bixbyite In₂O₃, native O interstitial next to a Mo substitutional on In, charge 0, spin 1/2, on the In site with 6 O at a mean 2.19 Å, about C1 symmetry, nucleus: In with 6 O at 2.12 to 2.22 Å, 3.66 Å from the atom with the most spin
functional: r²SCAN on HSE06 geometries
remark: rough, as it's sensitive to the k-mesh; the isotropic part lacks core polarization
isotropic hyperfine coupling constant a_iso for ¹¹⁵In: 51.4 MHz
¹¹⁵In anisotropic HF coupling A_aniso (A∥ = A_iso + 2A_aniso): 2.20 MHz

zinc-blende InP (space group F-43m), P on In's site, charge +1, spin 1/2, about C3v symmetry, nucleus: In with 4 P at 2.54 to 2.65 Å, 4.8 Å from the atom with the most spin, mean of 6 alike
functional: DD-PBE0 on HSE06 geometries
remark: its structure isn't quite that of the measured centre; the isotropic part lacks core polarization
isotropic hyperfine coupling constant a_iso for ¹¹⁵In: -11.9 MHz
¹¹⁵In anisotropic HF coupling A_aniso (A∥ = A_iso + 2A_aniso): -0.82 MHz

ZnGaInO₄ (space group P2/m), Zn-on-Ga antisite next to a Sn substitutional on Ga, Ga and Zn ordered in rows, charge +1, spin 1/2, about C1 symmetry, nucleus: In with 6 O at 2.15 to 2.23 Å, 4.64 Å from the atom with the most spin
functional: DD-PBE0 on HSE06 geometries
remark: the isotropic part lacks core polarization
isotropic hyperfine coupling constant a_iso for ¹¹⁵In: -17.0 MHz
¹¹⁵In anisotropic HF coupling A_aniso (A∥ = A_iso + 2A_aniso): 0.44 MHz